{"formula": "Tl₂RbBSe₃", "sg": "P2₁, #4", "xc": "HSE06", "theoretical band gap [eV]": 2.4}
{"formula": "Sn₂PbBr₆", "sg": "C2/m, #12", "xc": "r²SCAN", "ε∞": 5.42}